Calculated properties

| compound | functional | cohesive energy correction ΔE_coh from AFQMC [eV atom⁻¹] |
|---|---|---|
| β-silicon nitride | AFQMC on cohesion (against r²SCAN) | 0.07 |